Simulation summary

Au_{Si} in 4H-SiC (4H polytype, hexagonal (h) Si site, neutral, 3 unpaired electrons, 1e20 defects/cm³, averaged over directions) was studied in HSE06 (partly with r2SCAN force constants) + T-matrix and Boltzmann transport (remark: the same calculation in r2SCAN missed its lab check; leaves out scattering by the defect's spin or reorientation; from a small supercell, whose images affect the defect strongly), where its phonon thermal conductivity k_ph at 300 K for a Casimir length of 20 nm equals 26.1 W/mK, its phonon thermal conductivity k_ph at 300 K for a Casimir length of 100 nm equals 57.2 W/mK and its phonon thermal conductivity k_ph at 300 K for a Casimir length of 1000 nm equals 91.1 W/mK. Al_{Hf} in m-HfO2 (charge +1, no free-carrier scattering, 1e20 defects/cm³, averaged over directions) was studied in HSE06 (partly with r2SCAN force constants) + T-matrix and Boltzmann transport (remark: the same calculation in r2SCAN missed its lab check on dopants that give free carriers; the defect's scattering is probably a little low; the host's anharmonic force constants fit less well than usual; rough, as a distortion around the defect is nearly unstable), where its κ_L (300 K, defect IFC perturbation only) equals 9.32 W/mK. Ir on C's site in C [Fd-3m] (charge +1, no free-carrier scattering, 1e20 defects/cm³) was studied in HSE06 (partly with r2SCAN force constants) + T-matrix and Boltzmann transport (remark: the same calculation in r2SCAN missed its lab check on dopants that give free carriers; from a small supercell, whose images affect the defect strongly), where its phonon thermal conductivity at 300 K with the defect's mass mismatch but unchanged force constants equals 521 W/mK and its κ_L (300 K, defect IFC perturbation only) equals 1150 W/mK. Within PBEsol (partly with r2SCAN force constants) + T-matrix and Boltzmann transport, F_{P} in InP (neutral, F relaxed off the site, like an interstitial beside a vacancy, 1e20 defects/cm³) (remark: the same calculation in r2SCAN missed its lab check; rough, as an atom is too loosely held to be harmonic) is found to have a phonon thermal conductivity k_ph at 300 K for a Casimir length of 20 nm of 2.90 W/mK, a phonon thermal conductivity k_ph at 300 K for a Casimir length of 100 nm of 4.81 W/mK and a phonon thermal conductivity k_ph at 300 K for a Casimir length of 1000 nm of 7.11 W/mK. Within HSE06 (partly with r2SCAN force constants) + T-matrix and Boltzmann transport, Au_{Al} in sapphire (Al2O3) (charge -2, Au relaxed off the site, no free-carrier scattering, 1e20 defects/cm³, averaged over directions) (remark: the same calculation in r2SCAN missed its lab check on dopants that give free carriers) is found to have a phonon thermal conductivity at 300 K with the defect's mass mismatch but unchanged force constants of 26.4 W/mK. Within HSE06 (partly with r2SCAN force constants) + T-matrix and Boltzmann transport, Co on In's site in ZnInGaO4 [R3m] (ordered model, neutral, 1e20 defects/cm³, averaged over directions) (remark: the same calculation in r2SCAN missed its lab check; the real, disordered material conducts heat much less well) is found to have a phonon thermal conductivity k_ph at 300 K for a Casimir length of 20 nm of 5.50 W/mK, a phonon thermal conductivity k_ph at 300 K for a Casimir length of 100 nm of 9.84 W/mK and a phonon thermal conductivity k_ph at 300 K for a Casimir length of 1000 nm of 16.8 W/mK. P on Al's site in wurtzite AlN [P63mc] (charge +2, no free-carrier scattering, averaged over directions) was studied in r2SCAN + T-matrix and Boltzmann transport (remark: this method missed its lab check on dopants that give free carriers; the defect's scattering is probably a little low), where its phonon thermal conductivity at 300 K and a defect density of 1 × 10¹⁷ cm⁻³ equals 344 W/mK, its κ_L at 300 K with 1 × 10¹⁸ defects/cm³ equals 343 W/mK, its phonon thermal conductivity at 300 K and a defect density of 1 × 10¹⁹ cm⁻³ equals 331 W/mK, its lattice heat conductivity for 1 × 10²⁰ defects per cubic centimetre at 300 K equals 261 W/mK and its lattice thermal conductivity (LTC) with 1 × 10^21 defects/cm^3 at T = 300 K equals 140 W/mK. Mn_{Ga} in GaAs (charge -1, 5 unpaired electrons, no free-carrier scattering, 1e20 defects/cm³) was studied in HSE06 (partly with r2SCAN force constants) + T-matrix and Boltzmann transport (remark: the same calculation in r2SCAN missed its lab check on dopants that give free carriers; the defect's scattering is probably a little low; leaves out scattering by the defect's spin or reorientation), where its phonon thermal conductivity k_ph at 300 K for a Casimir length of 20 nm equals 6.39 W/mK, its phonon thermal conductivity k_ph at 300 K for a Casimir length of 100 nm equals 13.1 W/mK and its phonon thermal conductivity k_ph at 300 K for a Casimir length of 1000 nm equals 23.2 W/mK. Within r2SCAN + T-matrix and Boltzmann transport, N_{O} in β-Ga2O3 [C2/m] (threefold (two tetrahedral Ga neighbors) O site, charge -1, no free-carrier scattering, 1e20 defects/cm³, averaged over directions) (remark: this method missed its lab check on dopants that give free carriers; the defect's scattering is probably a little low) is found to have a κ_L (300 K, defect IFC perturbation only) of 18.1 W/mK. Within HSE06 (partly with r2SCAN force constants) + T-matrix and Boltzmann transport, O_{Ge} in Ge (charge -1, 1 unpaired electron, O relaxed off the site, like an interstitial beside a vacancy, no free-carrier scattering) (remark: the same calculation in r2SCAN missed its lab check on dopants that give free carriers; leaves out scattering by the defect's spin or reorientation; rough, as it's largely extrapolated to long waves; from a small supercell, whose images affect the defect strongly; rough, as an atom is too loosely held to be harmonic) is found to have a lattice thermal conductivity (LTC) with 1 × 10^21 defects/cm^3 at T = 300 K of 8.44 W/mK. Within PBEsol (partly with r2SCAN force constants) + T-matrix and Boltzmann transport, V on In's site in bixbyite In2O3 [Ia-3] (C2-symmetric In site, charge +2, no free-carrier scattering) (remark: the same calculation in r2SCAN missed its lab check on dopants that give free carriers; the defect's scattering is probably a little low) is found to have a phonon thermal conductivity at 300 K and a defect density of 1 × 10¹⁷ cm⁻³ of 12.8 W/mK, a κ_L at 300 K with 1 × 10¹⁸ defects/cm³ of 12.8 W/mK, a phonon thermal conductivity at 300 K and a defect density of 1 × 10¹⁹ cm⁻³ of 12.5 W/mK, a lattice heat conductivity for 1 × 10²⁰ defects per cubic centimetre at 300 K of 10.7 W/mK and a lattice thermal conductivity (LTC) with 1 × 10^21 defects/cm^3 at T = 300 K of 6.46 W/mK.